First-principles data

amorphous In-Ga-Zn oxide (In:Ga:Zn = 1:4:1), Ga atom (bonded to 6 O at 1.89 to 2.24 Å), defect-free, quenched sample 8
functional: r2SCAN meta-GGA
remark: such values missed their lab check; a learned potential made the glass
⁷¹Ga C_Q: -19.6 MHz
ηQ: 0.47

amorphous oxide of In and Ga in the atomic ratio 1:2, Ga atom (bonded to 5 O at 1.85 to 2.04 Å), quenched structure 8, no defects
functional: r2SCAN meta-GGA
remark: such values missed their lab check; a learned potential made the glass
⁷¹Ga C_Q: -12.4 MHz
ηQ: 0.47

amorphous oxide of Ga and Zn in the atomic ratio 1:1, Ga atom (bonded to 4 O; 2.77 Å from the defect) at interstitial H (charge -1; as a hydroxyl; nearest metals Ga at 2.4 Å, Ga at 2.6 Å, Zn at 2.7 Å, Ga at 2.8 Å and Ga at 2.8 Å)
functional: HSE06 on r2SCAN geometries
remark: such values missed their lab check; a learned potential made the glass; metals trap two of the electrons
⁷¹Ga C_Q: -17.6 MHz

amorphous phase of In-Ga-Zn-O with 2:3:1 cation stoichiometry, Ga atom (bonded to 5 O at 1.83 to 1.99 Å), quenched structure 5, no defects
functional: HSE06 on r2SCAN geometries
remark: such values missed their lab check; a learned potential made the glass
⁷¹Ga C_Q: 24.1 MHz

amorphous Ga-Zn oxide (Ga:Zn = 5:1), Ga atom (with a share of the trapped electrons; neighbours O at 1.86, 1.88 and 1.90 Å; nearest metal Ga at 2.40 Å; 2.78 Å from the defect) at interstitial H (charge -1; as a hydroxyl; nearest metals Ga at 2.5 Å, Ga at 2.8 Å, Ga at 2.8 Å, Ga at 2.8 Å and Zn at 3.2 Å)
functional: LAK on r2SCAN geometries
remark: such values missed their lab check; a learned potential made the glass; metals trap two of the electrons
⁷¹Ga C_Q: -28.4 MHz
ηQ: 0.24

amorphous phase of In-Ga-Zn-O with 1:3:6 cation stoichiometry, Ga atom (bonded to 4 O; 3.70 Å from the defect) at an O vacancy holding two H (charge +2; as one H on metal and a hydroxyl; the missing O was bonded to 4 Zn; nearest metals Zn at 1.8 Å, Zn at 2.1 Å, Zn at 2.7 Å, Zn at 2.9 Å and Ga at 3.5 Å)
functional: HSE06 on r2SCAN geometries
remark: such values missed their lab check; a learned potential made the glass; the sign means little, as η is near 1
⁷¹Ga C_Q: 11.4 MHz

amorphous oxide of Ga and Zn in the atomic ratio 2:1, Ga atom (bonded to 4 O at 1.82 to 1.94 Å), quenched structure 6, no defects
functional: r2SCAN meta-GGA
remark: such values missed their lab check; a learned potential made the glass
⁷¹Ga C_Q: -21.5 MHz
ηQ: 0.58

amorphous phase of In-Ga-Zn-O with 1:3:2 cation stoichiometry, Ga atom (bonded to 4 O; 2.99 Å from the defect) at interstitial H (charge -1; as a hydroxyl; nearest metals Ga at 2.4 Å, Zn at 2.5 Å, In at 2.6 Å, Zn at 2.8 Å and Zn at 2.8 Å)
functional: r2SCAN meta-GGA
remark: such values missed their lab check; a learned potential made the glass; metals trap two of the electrons, and in HSE06 such forms are almost never as stable as charge +1
⁷¹Ga C_Q: 18.4 MHz
ηQ: 0.45

amorphous Ga2O3, Ga atom (bonded to 4 O; 3.85 Å from the defect) at an O vacancy (charge +2; the missing O was bonded to 3 Ga; nearest metals Ga at 1.9 Å, Ga at 2.4 Å, Ga at 2.7 Å, Ga at 3.0 Å and Ga at 3.2 Å)
functional: LAK on r2SCAN geometries
remark: such values missed their lab check; a learned potential made the glass
⁷¹Ga C_Q: 14.4 MHz

amorphous oxide of In and Ga in the atomic ratio 1:5, Ga atom (bonded to 4 O; 3.19 Å from the defect) at an O vacancy holding two H (charge 0; as two H on metals; the missing O was bonded to 3 Ga; nearest metals Ga at 1.9 Å, Ga at 2.0 Å, Ga at 2.1 Å, Ga at 3.7 Å and Ga at 3.9 Å)
functional: HSE06 on r2SCAN geometries
remark: such values missed their lab check; a learned potential made the glass
⁷¹Ga C_Q: 9.9 MHz

amorphous In-Ga-Zn oxide (In:Ga:Zn = 5:1:6), Ga atom (bonded to 4 O; 1.68 Å from the defect) at an O vacancy (charge 0; the missing O was bonded to 2 In and 1 Ga; nearest metals In at 1.6 Å, Ga at 1.7 Å, In at 2.4 Å, Zn at 3.3 Å and In at 3.6 Å)
functional: HSE06 on r2SCAN geometries
remark: such values missed their lab check; a learned potential made the glass; it may ionize in a larger cell
⁷¹Ga C_Q: 11.1 MHz

amorphous phase of In-Ga-Zn-O with 1:1:4 cation stoichiometry, Ga atom (bonded to 4 O; 3.78 Å from the defect) at an O vacancy holding one H (charge +1; as H on metal; the missing O was bonded to 1 In and 2 Zn; nearest metals Zn at 1.7 Å, Zn at 1.7 Å, Zn at 2.8 Å, In at 3.0 Å and In at 3.3 Å)
functional: LAK on r2SCAN geometries
remark: such values missed their lab check; a learned potential made the glass; includes a lasting rearrangement of the glass
⁷¹Ga C_Q: 16.8 MHz